Calculated properties

* third TS of the aqueous Al(OH)2(H2O)-SbH2 + H3PO4 reaction (Al-Sb bond-breaking pathway, cluster model of AlSb), 3 further explicit waters, etchant at 1 mol/L, a path on which the metal first binds the new group; at this point: H transfer: B3LYP-D4/C-PCM Al–Sb distance to the leaving group 4.210 Å, absolute value of the imaginary frequency 1281 1/cm